r²SCAN run on AlTc (P4/mmm, no. 123) finished: formation energy = -0.3 eV per atom
r²SCAN+rVV10 run on MgSr2P2 (Cmc2_1, no. 36) finished: volume = 27 Å³ per atom
r²SCAN run on Al2Co3Fe (P-3m1, no. 164) finished: largest atomic moment = 2.90 μB, magnetisation = 0.88 T, size of the spin polarisation at Fermi level = 28 %, lead of parallel spins over the best other order = 59 meV per magnetic atom
r²SCAN run on Bi2O5S (P1, no. 1) finished: formation energy = -1.3 eV per atom
r²SCAN run on Bi12GeO20 (I23, no. 197) finished: shear modulus = 33 GPa, Young's modulus = 84 GPa [experimental value: shear modulus 32 GPa, Young's modulus 82 GPa]
r²SCAN run on cesium hexachlorotechnetate (Cs2TcCl6) (Fm-3m, no. 225) finished: calculated least direct gap = 2.23 eV
PET-MAD run on Pt2YB (P6_222, no. 180), temperature: 1600 finished: difference between the largest and the smallest expansion along the cell's axes, from 300 K to 1600 K, in dynamics under a universal potential = 13.1 10⁻⁶/K
r²SCAN+DMFT at 600 K, paramagnetic run on NiFeS4 (P21/c), double counting: following, bands: r2scan, kelvin: 600 finished: paramagnet's gap by DMFT = 0.0 eV, paramagnet's largest lasting local moment along one axis by DMFT = 0.74 μB, largest instantaneous local moment along one axis by DMFT = 1.32 μB